With r2SCAN on r2SCAN+rVV10 geometries, we obtain for a surface Ge atom (bonded to H and 3 Ge; 0.4 Å below the adsorbate-free surface's top heavy atom) beside the adsorbed product of the step N2H4 → NHNH2* + H* (N2H4 dissociates at a bond to H) on bare Ge(100), with buckled dimers (p(2×2)) (coverage 0.78 per nm²) (remark: the product may have lower forms) a ground-state q_Bader(Ge) of 0.24 e and a Bader charge on core-ionised Ge, counting the hole's positive charge of -0.02 e.